Simulation summary

Formula	Space group	System	experiment	Functional	Remark	Theoretical smallest direct gap [eV]
SnBrI	-	two-dimensional structure, with the lattice vectors of PbBrI	-	GGA-PBEsol	-	2.545
PbGa2O4	Cc	+1.5% biaxial strain in the (001) plane, other dimensions held	-	PBE0@PBE	-	5.640
In2BP2As	I-4m2	-	-	GGA-PBE	doubtful: the gap is so narrow that the bands may be crossed or inverted	0.017
AgInPt3O8	R3m	-	-	mBJ	-	1.433
Ga2PSb	Pmm2	-	-	HSE06@PBE	-	0.848
ZnO	P63/mmc	-	ZnO (wurtzite, P63mc): band gap 3.2 eV	GW (G0W0 from PBE)	-	1.898
MgZnNBr	R3m	external pressure of 1 GPa	-	r²SCAN+rVV10	-	1.788
CsMnI3	P63/mmc	+3% biaxial strain in the (0001) plane	-	GGA-PBEsol	-	1.838